Computed values

Compound & Space group & System & Method & Result \\
\hline
Co$_2$IrPd$_2$Si$_5$ & No. 99 & external pressure of 3 GPa & DFT (PBEsol) & V/N 12.1 Å^3/atom \\
θ-Al$_2$Cu & No. 140 & external pressure of 3 GPa & DFT (PBEsol) & mean density of states in a window of roughly ±0.2 eV centred on E$_F$ 0.331 states/eV per atom; Drude plasma energy ħω_p averaged over directions 8.767 eV; intraband plasma frequency ω$_p$ (E ∥ ab) 8.598 eV; intraband plasma frequency ω$_p$ (E ∥ c) 9.096 eV; product of resistivity and electron mean free path, averaged over directions 7.539 10⁻¹⁶ Ω m²; resistivity–mean free path product in the basal plane 8.021 10⁻¹⁶ Ω m² \\